HSE06 hybrid DFT predicts that Pt2WV (C2/m) has a theoretical band gap of 0.00 eV.

DFT-LDA gives Pd3Ni2CoFe6 (C2/m) a theoretical band gap of 0.00 eV.

r2SCAN meta-GGA gives strontium orthovanadate (R-3m) (under biaxial strain of -1.2% in the (0001) plane) a theoretical band gap of 4.12 eV. As measured, unstrained Sr3V2O8 (rhombohedral, R-3m) has an optical gap of 3.85 eV (fundamental absorption boundary, optical absorption).

GAM predicts that Ag2CsCl3 (Immm) (using the RbAg2Cl3 cell parameters) has a theoretical band gap of 2.13 eV.

HSE06 hybrid DFT gives ZnAu7 (Fm-3m) a theoretical band gap of 0.00 eV.

HISS predicts that AlGa3In3As7 (R3m) has a theoretical band gap of 0.97 eV.

HSE06 hybrid DFT gives Ge7C (Amm2) a theoretical band gap of 0.00 eV.

HSE06 hybrid DFT gives calcium fluorotitanate (Fm-3m) (+2% strain along [110], no Poisson relaxation) a theoretical band gap of 6.99 eV.